Q: What does PBE0-D3(BJ)//ωB97X-D3(BJ) give for the process BrCN(g) + e⁻ → CN(g) + Br⁺(g) + 2e⁻ (parent molecule: cyanogen bromide)?
A: The 0 K thermochemical limit for the reaction is 15.72 eV.

Task: estimate the r²SCAN-D4//ωB97X-D3(BJ) result for the gas-phase dissociative ionization e⁻ + RuCpH → RuCp + H⁺ + 2 e⁻ (remark: not checked against measurements).
Answer: 0 K thermochemical limit for the reaction 16.85 eV

Q: What does r²SCAN-D4//ωB97X-D3(BJ) give for the gas-phase dissociative ionization e⁻ + Ga(allyl)Me → GaMe + allyl⁺ + 2 e⁻ (remark: not checked against measurements)?
A: The 0 K thermochemical limit for the reaction is 9.10 eV.

Q: What does B2GP-PLYP-D3(BJ)//ωB97X-D3(BJ) give for the gas-phase dissociative electron attachment e⁻ + TiF4(OMe2) → TiF3(OMe2)⁻ (as loosely held pieces) + F (remark: not checked against measurements; a ground state's spin is unsure)?
A: The 0 K thermochemical limit for the reaction is 5.26 eV.

Task: estimate the ωB97M-V//ωB97X-D3(BJ) result for the gas-phase ion-pair formation e⁻ + Ga(iPr) → Ga⁺ + iPr⁻ + e⁻ (remark: not checked against measurements).
Answer: 0 K thermochemical limit for the reaction 8.41 eV

Q: What does r²SCAN-D4//ωB97X-D3(BJ) give for the dissociative attachment process e + PCl2Br → Br⁻ + PCl2 in the gas phase (remark: not checked against measurements)?
A: The 0 K thermochemical limit for the reaction is -0.71 eV.

Task: estimate the B2GP-PLYP-D3(BJ)//ωB97X-D3(BJ) result for the process RuO2H2(g) + e⁻ → Ru(O)H2(g) + O⁺(g) + 2e⁻ (remark: not checked against measurements).
Answer: 0 K thermochemical limit for the reaction 19.47 eV

Task: estimate the CCSD(T)//ωB97X-D3(BJ) result for the electron-attachment-induced fragmentation of vapor-phase OsO3 into OsO2⁻ and neutral O (remark: not checked against measurements; some of this molecule's thresholds have a large triples correction).
Answer: 0 K thermochemical limit for the reaction 3.30 eV

Q: What does r²SCAN-D4//ωB97X-D3(BJ) give for the gas-phase dissociative ionization e⁻ + SiHMe → SiH + CH3⁺ + 2 e⁻ (remark: not checked against measurements)?
A: The 0 K thermochemical limit for the reaction is 13.05 eV.

Q: What does B2GP-PLYP-D3(BJ)//ωB97X-D3(BJ) give for the dissociative (e,2e) ionization of gas-phase GaF3(C2H4) to C2H4⁺ and neutral GaF3 (remark: not checked against measurements)?
A: The 0 K thermochemical limit for the reaction is 10.99 eV.

Task: estimate the CCSD(T)//ωB97X-D3(BJ) result for the gas-phase dissociative ionization e⁻ + Et2S2 → CH3CH2SSCH2CH2 + H⁺ + 2 e⁻ (parent molecule: diethyl disulfide) (remark: not checked against measurements).
Answer: 0 K thermochemical limit for the reaction 17.86 eV

Q: What does r²SCAN-D4//ωB97X-D3(BJ) give for the electron-attachment-induced fragmentation of vapor-phase GeBrI3 into GeBrI2⁻ and neutral I (remark: not checked against measurements)?
A: The 0 K thermochemical limit for the reaction is -1.45 eV.

Task: estimate the r²SCAN-D4//ωB97X-D3(BJ) result for the gas-phase ion-pair formation e⁻ + Ru(allyl)I(CO)2 → RuI(CO)2⁻ + allyl⁺ + e⁻ (remark: not checked against measurements).
Answer: 0 K thermochemical limit for the reaction 7.88 eV

Task: estimate the B2GP-PLYP-D3(BJ)//ωB97X-D3(BJ) result for the gas-phase dissociative electron attachment e⁻ + SiMe2Br → SiMe2 + Br⁻ (remark: not checked against measurements).
Answer: 0 K thermochemical limit for the reaction -0.09 eV

Q: What does PBE0-D3(BJ)//ωB97X-D3(BJ) give for the gas-phase dissociative ionization e⁻ + AuMe(CO) → Au(CO)⁺ + CH3 + 2 e⁻ (remark: not checked against measurements)?
A: The 0 K thermochemical limit for the reaction is 11.03 eV.

Q: What does CCSD(T)//ωB97X-D3(BJ) give for the gas-phase EI fragmentation NiH2 + e⁻ → [NiH]⁺ + H + 2e⁻ (remark: not checked against measurements; a ground state's spin is unsure)?
A: The 0 K thermochemical limit for the reaction is 10.51 eV.

Q: What does PBE0-D3(BJ)//ωB97X-D3(BJ) give for the dissociative attachment process e + CFCl2I → Cl⁻ + CFClI in the gas phase (remark: not checked against measurements)?
A: The 0 K thermochemical limit for the reaction is -0.47 eV.

Q: What does CCSD(T)//ωB97X-D3(BJ) give for the gas-phase dissociative electron attachment e⁻ + ZrF3Cl → ZrF3⁻ + Cl (remark: not checked against measurements)?
A: The 0 K thermochemical limit for the reaction is 3.96 eV.

Q: What does PBE0-D3(BJ)//ωB97X-D3(BJ) give for the electron-attachment-induced fragmentation of vapor-phase IrF2(NH2) into IrF(NH2)⁻ and neutral F (remark: not checked against measurements)?
A: The 0 K thermochemical limit for the reaction is 1.94 eV.

Task: estimate the r²SCAN-D4//ωB97X-D3(BJ) result for the gas-phase dissociative ionization e⁻ + MgCl(SMe) → Mg(SMe) + Cl⁺ + 2 e⁻ (remark: not checked against measurements).
Answer: 0 K thermochemical limit for the reaction 17.74 eV

Task: estimate the B2GP-PLYP-D3(BJ)//ωB97X-D3(BJ) result for the gas-phase ion-pair formation e⁻ + SnMe2(NH2)2 → SnMe(NH2)2⁺ + CH3⁻ + e⁻ (remark: not checked against measurements).
Answer: 0 K thermochemical limit for the reaction 9.09 eV

Task: estimate the ωB97M-V//ωB97X-D3(BJ) result for the gas-phase dissociative ionization e⁻ + InH3(NHMe2) → InH2(NHMe2)⁺ + H + 2 e⁻ (remark: not checked against measurements).
Answer: 0 K thermochemical limit for the reaction 8.64 eV

Q: What does PBE0-D3(BJ)//ωB97X-D3(BJ) give for the gas-phase dissociative ionization e⁻ + iPr-fmd → (CH3)2CHNCH⁺ + NiPr + 2 e⁻ (parent molecule: the neutral radical of the N,N'-diisopropylformamidinato ligand) (remark: not checked against measurements)?
A: The 0 K thermochemical limit for the reaction is 9.81 eV.

Task: estimate the B2GP-PLYP-D3(BJ)//ωB97X-D3(BJ) result for the gas-phase ion-pair formation e⁻ + SiMe3(OH) → SiMe3⁺ + OH⁻ + e⁻ (remark: not checked against measurements).
Answer: 0 K thermochemical limit for the reaction 9.97 eV